We ran PBEsol on the (110) surface of Fe2Ni (space group I4/mmm) (8.8 Å film) and found that its DOS within ~0.2 eV of E_F is 1.040 states/eV per atom, its electron spin polarization in an energy window around E_F is -55.83 % and its highest spin moment of any atom is 2.896 μ_B.

When a neutral P-on-Ga antisite in GaBP2 (space group P3m1) (36-atom cell) is calculated with HSE06@PBE, the calculated HOMO-LUMO energy gap ΔE_HL is 0.540 eV.